[GGA-PBEsol] monoclinic SnAsSe2 (space group P21/m): mean distance d_avg of the 8 nearest atoms from the As site = 2.981 Å
[HSE] Na2MnTeO6 (space group R3), spins ferromagnetic: largest on-site spin moment = 2.961 μ_B
[DFT-LDA] tetragonal Cs2TlCl5 (space group I4mm): bulk modulus = 19 GPa
[r²SCAN] trigonal BaZnO2 (space group P3121), (10-10)-plane biaxial strain: -0.8%: calculated lowest direct band-gap energy E_dir = 2.889 eV
[HSE06+D3] CH4N2Se (space group P4/nmm), at 1 GPa: length of lattice vector a = 5.469 Å, c-axis lattice parameter = 6.222 Å, theoretical density = 2.195 g/cm³, average nearest-neighbor distance ⟨dNN⟩ = 1.158 Å, smallest first-neighbour distance of nitrogen = 1.029 Å, d_max from N to its first coordination shell = 1.182 Å
[GGA-PBEsol] orthorhombic Mn2Fe2Pt3 (space group Imm2) (remark: doubtful): net spin moment = 0.0 Bohr magnetons per atom
[GGA-PBEsol] monoclinic La3AsS3 (space group P21/m): θD from the mean sound velocity = 257.2 K
[r²SCAN+D3(BJ)] tetragonal Cd2NF (space group I41/amd): mean atomic volume = 14 Å^3/atom